DFT results

PBEsol run on bismuth telluride (Bi2Te3) (Fdd2, no. 43), biaxially strained by -2% in the (100) plane finished: longest distance from Bi to its first shell of neighbours = 3.296 Å, strain normal to the (100) plane = 1.889 %